DFT results

r2SCAN meta-GGA run on AuSbS (space group P2₁3, No. 198) finished: shortest Sb–S distance = 2.45 angstrom, shortest Au–S distance = 2.73 angstrom
r2SCAN+rVV10 run on PaCs₃S₈ (space group I4̄2m, No. 121) finished: closest S–S contact distance = 2.09 angstrom, shortest Pa–S distance = 2.68 angstrom, shortest Cs–S distance = 3.31 angstrom
r2SCAN meta-GGA run on Cu₂Ni₁₅Ca₂ (space group R3̄m, No. 166) finished: closest Ni–Ni contact distance = 2.34 angstrom, closest Cu–Cu contact distance = 2.37 angstrom, shortest Ca–Cu distance = 2.92 angstrom
r2SCAN+U run on Na₆Fe₂C₄O₁₆S (space group Fddd, No. 70) finished: shortest C–O distance = 1.28 angstrom, shortest S–O distance = 1.49 angstrom, shortest Fe–O distance = 2.09 angstrom, shortest Na–O distance = 2.36 angstrom
r2SCAN+rVV10 run on C₁₁H₁₇N₅O₅ (space group C2, No. 5) finished: shortest H–O distance = 0.97 angstrom, shortest H–N distance = 1.01 angstrom, shortest C–H distance = 1.08 angstrom, shortest C–N distance = 1.32 angstrom, closest C–C contact distance = 1.39 angstrom, shortest C–O distance = 1.40 angstrom
r2SCAN+rVV10 run on AlRb₆Sb₃ (space group P2₁/m, No. 11) finished: shortest Al–Sb distance = 2.60 angstrom, closest Rb–Rb contact distance = 3.57 angstrom, shortest Rb–Sb distance = 3.63 angstrom
r2SCAN meta-GGA run on Ag5O2(PO4)2 (space group P-1) finished: shortest P–O distance = 1.52 angstrom, shortest Ag–O distance = 2.03 angstrom
r2SCAN+rVV10 run on Bi₁₂InRh₄ (space group Im3̄, No. 204) finished: shortest Rh–Bi distance = 2.71 angstrom, shortest In–Bi distance = 3.59 angstrom
r2SCAN meta-GGA run on CaSb₃F₁₅ (space group P2₁2₁2₁, No. 19) finished: shortest Sb–F distance = 1.86 angstrom, shortest Ca–F distance = 2.28 angstrom
r2SCAN meta-GGA run on GaZn₂Pd₄Ti (space group P4/mmm, No. 123) finished: shortest Pd–Ga distance = 2.65 angstrom, shortest Pd–Zn distance = 2.65 angstrom, shortest Ti–Pd distance = 2.68 angstrom
r2SCAN meta-GGA run on RhV₃Zr₂ (space group R3̄m, No. 166) finished: closest V–V contact distance = 2.59 angstrom, shortest V–Rh distance = 2.60 angstrom, shortest Zr–Rh distance = 3.04 angstrom
r2SCAN meta-GGA run on Ga₅Co₄Ti (space group P4/mmm, No. 123) finished: shortest Co–Ga distance = 2.47 angstrom, shortest Ti–Ga distance = 2.77 angstrom
r2SCAN meta-GGA run on Pt13B2 (space group P-1) finished: shortest Pt–B distance = 2.10 angstrom, closest Pt–Pt contact distance = 2.65 angstrom
r2SCAN+rVV10 run on C₁₈H₂₈N₂Si₂ (space group P1̄, No. 2) finished: shortest H–C distance = 1.08 angstrom, shortest N–C distance = 1.33 angstrom, closest C–C contact distance = 1.38 angstrom, shortest Si–C distance = 1.87 angstrom
r2SCAN meta-GGA run on SrCaCu2O4 (space group I4/mmm) finished: shortest Cu–O distance = 1.94 angstrom, shortest Ca–O distance = 2.55 angstrom, shortest Sr–O distance = 2.55 angstrom
r2SCAN+rVV10 run on In3Sb2 (space group P-3m1) finished: shortest In–Sb distance = 2.98 angstrom